Calculations on an isolated neutral He–Ca atom pair (lowest electronic state found, relative to the separate atoms) with scalar-relativistic ωB97M-V (remark: not checked against measurements) yield an interaction energy (1.2 Å apart) of 8.909 eV, an interaction energy (1.3 Å apart) of 6.181 eV, an interaction energy (1.4 Å apart) of 4.307 eV, an interaction energy (1.5 Å apart) of 3.038 eV, an interaction energy (1.6 Å apart) of 2.186 eV and an interaction energy (1.8 Å apart) of 1.237 eV.
With optB88-vdW//rev-vdW-DF2, we obtain for the step in which adsorbed CHCC and adsorbed O react to give adsorbed CCC and adsorbed OH on Mo(111) (remark: not checked against measurements) a reaction energy (each species adsorbed separately) of 1.16 eV.
With scalar-relativistic r2SCAN, we obtain for an isolated neutral Se–Xe atom pair (lowest electronic state found) a highest occupied orbital energy (0.3 Å apart) of -3.84 eV, a highest occupied orbital energy (0.35 Å apart) of -2.12 eV, a highest occupied orbital energy (0.4 Å apart) of -2.91 eV, a highest occupied orbital energy (0.45 Å apart) of -3.03 eV, a highest occupied orbital energy (0.5 Å apart) of -3.40 eV and a highest occupied orbital energy (0.6 Å apart) of -4.13 eV.
With B2GP-PLYP-D3(BJ)//ωB97X-D3(BJ), we obtain for the gas-phase dissociative ionization e⁻ + PdCpF → PdCp + F⁺ + 2 e⁻ (remark: not checked against measurements; a ground state's spin is unsure; a structure keeps a stray imaginary mode) a thermochemical threshold energy at 0 K of 21.08 eV.
Calculations on the gas-phase reaction Ti(NMe2)4 + NH3 → Ti(NH2)(NMe2)3 + HNMe2 with PBE0-D3(BJ) (remark: not checked against measurements; the barrier from the reactants' complex may be much higher) yield an activation enthalpy at 298 K (one step, from separated reactants) of 46.2 kJ/mol and an activation entropy at 298 K and 1 bar (one step, from separated reactants) of -158 J/(mol K).
Calculations on interstitial K in amorphous Ta4N5 (relaxed from the largest voids, mean over sites) with DFT-r2SCAN (remark: not checked against measurements; a learned potential made the glass) yield a solution energy (against bulk K) of 0.69 eV.
Calculations on Hf0.5Zr0.5O2:Er (Pca2₁, 12.5% cation-site substitution, 3.12% of O sites vacant for charge balance) (stress-free, one quasi-random Hf14Zr14Er4O62 cell, single domain, axis 1 the long one and 3 along the polarization as counted from fluorite) with DFT-HSE06 (remark: not checked against measurements; functionals disagree widely) yield a piezoelectric constant e33 of -0.44 C/m².
With r2SCAN+rVV10, we obtain for monoclinic (P21/c) Hf0.5Zr0.5O2 with Eu on 6.25% of the cation sites and compensating vacancies on 1.56% of the O sites (stress-free, one quasi-random Hf15Zr15Eu2O63 cell) (remark: not checked against measurements) a shortest edge of the pseudocubic cell of 5.138 Å, a middle edge of the pseudocubic cell of 5.228 Å and a longest edge of the pseudocubic cell of 5.297 Å.
Calculations on nitrogen vacancy near the Si2N2O/Si(001) interface (2.6 Å into the amorphous Si2N2O from interface 2, at a site bonded to 3 Si, Fermi level at the VBM of Si, against N2 molecules) with DFT-HSE06 (remark: one site in one model; the defect moves or rebonds away from this site; not checked against measurements) yield a formation energy (charge +1) of 2.55 eV.
Calculations on a surface O atom (bonded to 3 Hf, and to Mo of the adsorbate; 1.5 Å below the adsorbate-free surface's top heavy atom) beside the adsorbed product of the step O-H* + MoO2Cl2 → O-MoO2Cl* + HCl on hydroxylated monoclinic HfO2(-111), with 2.3 terminal OH and 2.3 bridging OH per nm² (coverage 0.76 per nm²) with r2SCAN on r2SCAN+rVV10 geometries (remark: the product may have lower forms) yield a Bader charge of O (ground state) of -1.31 e and a Bader charge of O (with the core hole, counting its charge) of -0.82 e.
Calculations on an O-site vacancy defect within a 180° ferroelectric domain wall lying in the (100) plane of tetragonal BaTiO3 (with a and b clamped to SrTiO3, charge +2, defect at (0, 0.5, 0.5) of the non-polar parent's cell, one defect per 65 Å² of wall, wall moving held flat) with LDA on r2SCAN+rVV10 geometries (remark: not checked against measurements; may not be converged with the cell's length) yield a barrier for the same area of wall without the defect of 0.350 eV.
Calculations on a gadolinium dopant on a zinc site (GdZn) in ZnInGaO4 (R3m, rhombohedral) with r2SCAN with HSE06 band edges (remark: a further charge may be stable; this method missed its lab check) yield a highest stable charge of 1 e and a lowest stable charge of 0.00 e.
With ωB97M-V//ωB97X-D3(BJ), we obtain for gaseous AlHCl2 (name: dichlorohydridoaluminium) a Cl 3p share of the orbital emptied by vertical ionization of 66 %, a H 1s share of the orbital emptied by vertical ionization of 29 % and a root-mean-square radius of the orbital emptied by vertical ionization of 2.1 Å.
Calculations on gaseous FeI(CO)4 (name: tetracarbonyliodoiron) with PBE0-D3(BJ)//ωB97X-D3(BJ) (remark: not checked against measurements) yield a vertical ionization energy of 8.20 eV and an adiabatic ionization energy of 8.10 eV.
Calculations on the reaction Cl* + H* → HCl(g) (recombinative desorption) at neighbouring atoms of two dimers in one row (Si-Cl and Si-H) on otherwise H-covered Si(001)-2×1, with one P atom just under the site (2.36 nm² cell) with transition-state theory on HSE06-D3(BJ)//r2SCAN+rVV10 (remark: r2SCAN+rVV10 missed its lab check on barriers; its electronic state is in doubt; the products lie above the transition state) yield a log10 of the rate constant of crossing the barrier in s⁻¹ (400 °C) of -1.2, a log10 of the rate constant of crossing the barrier in s⁻¹ (600 °C) of 2.2, a log10 of the rate constant of crossing the barrier in s⁻¹ (800 °C) of 4.3 and a log10 of the rate constant of crossing the barrier in s⁻¹ (1000 °C) of 5.7.
With RPBE, we obtain for diffusion of the interstitial O in bulk L12 Al3Sc (remark: not checked against measurements) a migration barrier of 0.52 eV.